Computed values

r2SCAN+rVV10 run on (101) surface of α-cristobalite SiO2 with 4.9 Q³ silanols per nm², reaction O-P(NMe2)2* + H2O → O-P(NMe2)(OH)* + HNMe2 (co-reactant's ligand exchange; following O-H* + P(NMe2)3 → O-P(NMe2)2* + HNMe2; the grafted P is bonded to one O of the surface), 1.63 nm² supercell finished: highest occupied level of the slab (before the step, relative to vacuum) = -5.69 eV, lowest unoccupied level of the slab (before the step, relative to vacuum) = -1.00 eV, change in the cell's outward dipole (at the transition state, from the surface before the step) = 0.12 e Å